Computed values

* FePd8(110) surface (space group I4/mmm, tetragonal), 11.6 Å thick layer: r2SCAN meta-GGA surface formation energy 1.68 J m-2
* MoRuAl4(010) surface (space group Cmmm, orthorhombic), 16.9 Å thick layer: LDA (VWN) (remark: doubtful: it includes the strain energy of another functional's geometry) surface formation energy 1.18 J m-2
* Rb4OBr2(100) surface (space group I4/mmm, tetragonal), 10.8 Å thick layer: GGA-PBEsol surface formation energy 0.14 J m-2
* RhPtNi2(110) surface (space group P4mm, tetragonal), 3.8 Å thick layer: PBEsol+SOC surface formation energy 2.48 J m-2
* Sc4IrCu2Al(10-10) surface (space group R-3m, rhombohedral), 4.0 Å thick layer: HSE06 hybrid DFT (remark: doubtful: it includes the strain energy of another functional's geometry) surface formation energy 1.60 J m-2
* RuRhAl2(110) surface (space group Fm-3m, cubic), 10.5 Å thick layer: MACE-MPA-0 (machine-learned potential) surface formation energy 2.30 J m-2
* Ga2Al2P3As (space group P3m1), (11-20) surface, 5.8 Å film: r2SCAN+D4 surface formation energy 1.00 J m-2
* TiMo2NbC4(010) surface (space group C2/m, monoclinic), 6.1 Å thick layer: r2SCAN meta-GGA surface formation energy 3.00 J m-2
* LaSbP2(010) surface (space group Cm, monoclinic), 11.9 Å thick layer: PBEsol+D3(BJ) (remark: doubtful: it includes the strain energy of another functional's geometry) surface formation energy 1.29 J m-2
* CoCu3Sn6(001) surface (space group P2_1/c, monoclinic), 4.6 Å thick layer: DFT-LDA (remark: doubtful: it includes the strain energy of another functional's geometry) surface formation energy 1.03 J m-2
* K6O2Se (space group P-31m), (11-20) surface, 10.3 Å film: r2SCAN+D3(BJ)-ATM surface formation energy 0.34 J m-2
* CoPd(10-11) surface (space group R-3m, rhombohedral), 9.1 Å thick layer: HSE06 hybrid DFT (remark: doubtful: it includes the strain energy of another functional's geometry) surface formation energy 1.05 J m-2
* MoIr(110) surface (space group P4/mmm, tetragonal), 3.9 Å thick layer: MACE-MPA-0 (machine-learned potential) surface formation energy 2.90 J m-2
* KFeAgF6(100) surface (space group C2, monoclinic), 5.9 Å thick layer: HSE06 hybrid DFT surface formation energy 0.29 J m-2
* ZrGe3(001) surface (space group Cmcm, orthorhombic), 5.7 Å thick layer: HSE06 hybrid DFT (remark: doubtful: it includes the strain energy of another functional's geometry) surface formation energy 1.21 J m-2
* ordered Sn0.5Ge0.5Se2(101) surface (space group P-42c, tetragonal), 5.0 Å thick layer: HSE06 hybrid DFT surface formation energy 0.02 J m-2
* TaO(110) surface (space group Pm-3m, cubic), 6.9 Å thick layer: r2SCAN meta-GGA surface formation energy 2.98 J m-2
* B2 ScZn (space group Pm-3m), (110) surface, 9.3 Å film: DFT-LDA (remark: doubtful: it includes the strain energy of another functional's geometry) surface formation energy 1.74 J m-2
* Ta3Si (space group I-4), (100) surface, 10.2 Å film: GGA-PBEsol surface formation energy 2.99 J m-2
* NaAcPo2 (space group R-3m), (10-10) surface, 8.3 Å film: GGA-PBEsol surface formation energy 0.63 J m-2
* SrN(010) surface (space group C2/m, monoclinic), 9.3 Å thick layer: MACE-MPA-0 (machine-learned potential) surface formation energy 0.65 J m-2
* Ta3GeSi5(001) surface (space group C2, monoclinic), 19.8 Å thick layer: r2SCAN meta-GGA surface formation energy 2.49 J m-2
* VW2Ge3Si3(110) surface (space group I4mm, tetragonal), 9.1 Å thick layer: GAM (remark: doubtful: it includes the strain energy of another functional's geometry) surface formation energy 2.62 J m-2
* V5Al3(100) surface (space group I4/mmm, tetragonal), 7.3 Å thick layer: r2SCAN meta-GGA surface formation energy 2.16 J m-2